{"compound": "BaCuAgO2", "space_group": "C2/c", "method": "HSE03", "remark": "doubtful: it includes the strain energy of another functional's geometry", "E_mix (ref. BaAg2O2 and BaCu2O2, both I41/amd) [meV per atom]": -8.590}
{"compound": "(0001) rhombohedral Ni-Au-In compound Ni3Au2In2 surface", "space_group": "R-3m", "system": "6.7 Å film", "method": "PBEsol+DMFT", "long-time d-shell moment in the paramagnet (maximum over sites) [Bohr magnetons]": 0.218, "largest instantaneous d-shell moment m_inst [Bohr magnetons]": 0.981, "quasiparticle mass enhancement": 1.399}
{"compound": "orthorhombic B2PN", "space_group": "Amm2", "method": "RPA@r2SCAN", "E_mix (ref. BN and BP, both Fmm2) [meV per atom]": 421.0}
{"compound": "ZnAlInSiN4", "space_group": "I-4", "method": "RPA@r2SCAN", "E_mix (ref. ZnAl2SiN4 and ZnIn2SiN4, both I-42m) [meV per atom]": -2.698}
{"compound": "(11-20) rhombohedral strontium palladium fluoride SrPdF6 surface", "space_group": "R-3m", "system": "10.9 Å film", "method": "TASK", "electron affinity χ [eV]": 6.57}
{"compound": "(001) orthorhombic palladium boride Pd2B surface", "space_group": "Pnnm", "system": "6.2 Å film", "method": "DFT-HSE06", "remark": "doubtful", "N(E) within ~0.2 eV of E_F [states/eV per atom]": 0.305}
{"compound": "(101) tetragonal U2N2Te surface", "space_group": "I4/mmm", "system": "3.7 Å film", "method": "DFT (LDA)", "magnetic moment per atom [μB/atom]": 0.80}
{"compound": "trigonal ordered In0.375Ga0.125Al0.5P", "space_group": "P3m1", "system": "boron substituting for aluminum (B_Al) (site 2 of 4), 1 in 12", "method": "r2SCAN+D3(BJ)", "substitution energy E_sub [eV]": 2.30}